r²SCAN predicts that the 11 O atoms (those within 4 Å of the defect) at an O vacancy (charge +2; the missing O was bonded to 4 In; nearest metals In at 2.0 Å, In at 2.2 Å, In at 2.3 Å, In at 2.3 Å and Ga at 3.4 Å) in a-In–Ga–Zn–O with cation ratio In:Ga:Zn = 10:1:1 (remark: not checked against measurements; a learned potential made the glass; without the cell's charged background, about 0.2 eV higher per unit of positive charge) has a site-averaged initial-state O 1s CLBE shift relative to the same sites without the defect of 0.08 eV.